Simulation summary

[HSE06 ΔSCF on r2SCAN+rVV10 geometries] HfO2(001) (monoclinic, clean surface), surface Hf atom (bonded to 6 O, and to O of the adsorbate; 1.1 Å below the adsorbate-free surface's top heavy atom) beside intact adsorbed Si(OEt)4, at a coverage of 0.95/nm² (remark: its lab check passed, but had no case like this; the surface is metastable, as it has a lower form; partly dissociated, with a bond stretched by over 18%; its calibration, in a metal, may not carry over; at best metastable, as a reacted form is lower; less sure for a transition metal in a compound): binding energy Eb of the hafnium 4f7/2 level with respect to the vacuum level of the surface without adsorbates (calibrated to one measured line) = 22.46 eV